Simulation summary

amorphous gallium-zinc oxide (1:1 Ga:Zn), Zn atom (neighbours O at 1.92, 1.95, 2.01 and 2.07 Å; nearest metal Zn at 2.73 Å; 4.29 Å from the defect) at interstitial H (charge 0; as H on metal; nearest metals Zn at 1.7 Å, Zn at 1.8 Å, Ga at 3.2 Å, Ga at 3.3 Å and Ga at 3.3 Å); HSE06 on r2SCAN geometries (remark: a learned potential made the glass; the structure isn't a minimum in HSE06; the isotropic part lacks core polarization; this form is never the stable one in HSE06); ⁶⁷Zn Fermi contact coupling constant: -6.0 MHz; principal ⁶⁷Zn HFCC (smallest in magnitude): -5.4 MHz; principal ⁶⁷Zn hyperfine coupling constant of intermediate magnitude: -6.0 MHz; ⁶⁷Zn HFC tensor principal value of greatest magnitude: -6.7 MHz
InGaZnO4 quenched into the amorphous state at 3 K ps⁻¹, Zn atom (neighbours O at 2.03, 2.06, 2.10, 2.13 and 2.22 Å; H at 1.83 Å; nearest metal Ga at 2.86 Å; 1.83 Å from the defect) at interstitial H (charge 0; as H on metal; nearest metals Zn at 1.7 Å, Zn at 1.8 Å, Ga at 2.9 Å, Zn at 3.4 Å and Zn at 3.5 Å); r2SCAN (remark: a learned potential made the glass; the isotropic part lacks core polarization; this form is never the stable one in HSE06); ⁶⁷Zn Fermi contact coupling constant: -34.6 MHz; principal ⁶⁷Zn HFCC (smallest in magnitude): -19.0 MHz; principal ⁶⁷Zn hyperfine coupling constant of intermediate magnitude: -40.2 MHz; ⁶⁷Zn HFC tensor principal value of greatest magnitude: -44.6 MHz